First-principles data

* V5Ge3 (P63/mcm): DFT (r2SCAN) vanadium 3d density of states at the Fermi energy per eV per vanadium atom 1.01, germanium 4s density of states at the Fermi energy per eV per germanium atom 0.011, germanium 4p density of states at the Fermi energy per eV per germanium atom 0.067